Computed values

According to r²SCAN, rhombohedral Mg2Ga13 (R-3m, no. 166) has a plasma frequency of 4.62 eV, a square root of the mean-square Fermi velocity of 6.38 ×10⁵ m/s, an interconnect figure of merit ρλ of 16.1 ×10⁻¹⁶ Ω m², a minimum plasma energy ħω_p of 3.83 eV, a maximum plasma frequency of 4.97 eV and a ρλ product along the best axis of 14.2 ×10⁻¹⁶ Ω m².
According to r²SCAN, cubic Na2Sr6Rh (Fm-3m, no. 225) has a plasma frequency of 2.56 eV, a square root of the mean-square Fermi velocity of 4.83 ×10⁵ m/s, an interconnect figure of merit ρλ of 39.4 ×10⁻¹⁶ Ω m² and a transport spin polarisation of 13 %.
At the r²SCAN level, hexagonal La3RhAl3Ge2 (P-62m, no. 189) shows a plasma frequency of 2.46 eV, a square root of the mean-square Fermi velocity of 4.16 ×10⁵ m/s, an interconnect figure of merit ρλ of 34.8 ×10⁻¹⁶ Ω m², a minimum plasma energy ħω_p of 2.22 eV, a maximum plasma frequency of 2.88 eV and a ρλ product along the best axis of 23.1 ×10⁻¹⁶ Ω m².
According to r²SCAN, orthorhombic Au3Sn2 (Fdd2, no. 43) has a plasma frequency of 5.29 eV, a square root of the mean-square Fermi velocity of 9.10 ×10⁵ m/s, an interconnect figure of merit ρλ of 17.2 ×10⁻¹⁶ Ω m², a minimum plasma energy ħω_p of 4.75 eV, a maximum plasma frequency of 6.04 eV and a ρλ product along the best axis of 14.1 ×10⁻¹⁶ Ω m².
According to r2SCAN+rVV10, tetragonal Ca4LaSe5 (I4/mmm, no. 139) has a plasma frequency of 2.41 eV, a square root of the mean-square Fermi velocity of 5.92 ×10⁵ m/s, an interconnect figure of merit ρλ of 52.6 ×10⁻¹⁶ Ω m², a minimum plasma energy ħω_p of 0.73 eV, a maximum plasma frequency of 2.90 eV and a ρλ product along the best axis of 36.7 ×10⁻¹⁶ Ω m².
At the r²SCAN level, tetragonal VCoRhGe (I-4m2, no. 119) shows a plasma frequency of 2.95 eV, a square root of the mean-square Fermi velocity of 3.52 ×10⁵ m/s, an interconnect figure of merit ρλ of 21.7 ×10⁻¹⁶ Ω m², a minimum plasma energy ħω_p of 2.68 eV, a maximum plasma frequency of 3.08 eV and a ρλ product along the best axis of 20.0 ×10⁻¹⁶ Ω m².
At the r²SCAN level, monoclinic Ca16Mg12Pd (Cm, no. 8) shows a plasma frequency of 2.09 eV, a square root of the mean-square Fermi velocity of 2.68 ×10⁵ m/s, an interconnect figure of merit ρλ of 32.2 ×10⁻¹⁶ Ω m², a minimum plasma energy ħω_p of 2.06 eV, a maximum plasma frequency of 2.15 eV and a ρλ product along the best axis of 30.2 ×10⁻¹⁶ Ω m².
At the r²SCAN level, La2NiZn3Ga4 (P-4m2) shows a plasma frequency of 4.42 eV, a square root of the mean-square Fermi velocity of 5.82 ×10⁵ m/s, an interconnect figure of merit ρλ of 15.5 ×10⁻¹⁶ Ω m², a minimum plasma energy ħω_p of 3.81 eV, a maximum plasma frequency of 4.69 eV and a ρλ product along the best axis of 13.5 ×10⁻¹⁶ Ω m².